Calculated properties

Q: What does rev-vdW-DF2//r²SCAN+rVV10 give for the reaction [C2H3O2]* + Hf(NMe2)4 → NMe2* + [C2H3O2]Hf(NMe2)3 (Hf(NMe2)4 = tetrakis(dimethylamido)hafnium) at a full inhibitor layer of acetic acid (bound by AcOH + NH2* → C2H3O2* + NH3; 4.3 per nm²), less one molecule per cell, on a-Si$_3$N$_4$ with 4.3 NH$_2$/nm² and 4.3 NH/nm² (cell footprint 1.16 nm²) (remark: not checked against measurements; its edge-sharing tetrahedra may be unusually reactive; one patch of a glass that a learned potential made; the slab has a lower form)?
A: The final-state energy with products adsorbed, relative to reactants at infinite separation is -1.57 eV.

Q: What does transition-state theory on r²SCAN+rVV10 give for the reaction Hf(NEtMe)4 → C12H31HfN4* + H* (by C-H scission; Hf(NEtMe)4 = tetrakis(ethylmethylamido)hafnium) at a full inhibitor layer of trimethoxy(propyl)silane (bound by Si(nPr)(OMe)3 → SiC5H13O2* + CH2O* + ½ H2; 2.0 per nm²) on clean (110) facet of W (cell footprint 1.48 nm², gas pressure set to 10 Pa) (remark: not checked against measurements; an unconfirmed saddle; the inhibitors move aside, over an unknown barrier; with estimated vibrations)?
A: The Arrhenius activation energy of the reaction from the adsorbed state at 250 °C is 1.40 eV, the log10(A / s⁻¹) for the reaction from the adsorbed state at 250 °C is 9.4, the common logarithm of the forward reaction rate coefficient (per second, from the adsorbed state) at 250 °C is -4.1 and the log10 of the probability of reaction per gas-surface collision at 250 °C is -16.1.

Task: estimate the ωB97M-V//ωB97X-D3(BJ) result for the gas-phase dissociative electron attachment e⁻ + MnS2 → MnS + S⁻ (remark: not checked against measurements; spin-contaminated).
Answer: thermochemical onset at 0 K 0.89 eV

Task: estimate the HSE06 on r²SCAN geometries result for a Zn atom (neighbours O at 2.01, 2.04, 2.05, 2.06 and 2.12 Å; nearest metal Ga at 2.93 Å; 5.01 Å from the defect) at an O vacancy (charge +1; the missing O was bonded to 2 Ga and 1 Zn; nearest metals Ga at 1.8 Å, Zn at 2.0 Å, Ga at 2.7 Å, Ga at 3.2 Å and Ga at 3.7 Å) in amorphous GaZnO_x (Ga/Zn = 5/1) (remark: a learned potential made the glass; this form is never the stable one in HSE06).
Answer: s contribution to the local spin moment in the PAW sphere 0.002 electrons, l = 1 projected spin population in the atom's PAW augmentation sphere 0.002 electrons and d contribution to the atomic spin moment inside the PAW sphere 0.001 electrons